Computed values

r²SCAN predicts that ordered Si₀.₁₂₅Ge₀.₈₇₅ [P4̄m2] (uniaxially strained by -3% along [001]) has a volume of 22 Å³/atom.
HSE06 gives Al₄CaLa [F4̄3m] a formation energy of -0.4 eV/atom.
LDA predicts that LiBaOH [P4/nmm] (remark: doubtful: it includes the strain energy of another functional's geometry) has a formation energy of -1.7 eV/atom.
HSE06 predicts that GeMgN₄Sc₂ [I4̄2m] (uniaxially strained by -1% along [100]) has a lattice constant c of 9.241 Å, a density of 3.833 g/cm³, a mean distance to the nearest neighbour of 1.965 Å, a shortest distance from Ge to its first shell of neighbours of 1.881 Å, a longest distance from Ge to its first shell of neighbours of 1.881 Å and a mean transverse strain of 0.408 %.
HSE06 gives C₈Hf₂Mo₃Ta₃ [P2/m] (remark: doubtful: it includes the strain energy of another functional's geometry) a formation energy of -0.5 eV/atom.
rev-vdW-DF2 gives ordered Ge₂.₅Si₀.₅C₂ [R3m] a formation energy of 0.5 eV/atom.
vdW-DF2 gives Ag₃Na₃NiO₆Zn₂ [P31m] (remark: doubtful: the average over energy may be far from the value at the Fermi level itself, and can even change the other way) a density of states within about 0.4 eV of the Fermi level of 0.340 states/eV per atom.
GLLB-SC gives SO3 [P21/c] (-2% uniaxial strain along [001]) a theoretical smallest direct gap of 8.893 eV.
SevenNet-l3i5 (machine-learned potential) gives ordered Cs₀.₂₅Rb₀.₂₅K₀.₅CaBi [I4mm] (remark: without LO-TO splitting) a highest zone-center phonon frequency of 196 cm-1.
HSE06 gives CrF₆Mo [R3̄] a theoretical band gap of 2.8 eV.
TASK predicts that CCl₂La₂ [P3̄m1] (with the lattice vectors of Gd₂CCl₂) has a hole mass (harmonic mean over directions) of 1.955 m_e.
HSE06 predicts that CrSCl [P3m1] (at 4 GPa) has a largest spin moment on one atom of 2.812 μB.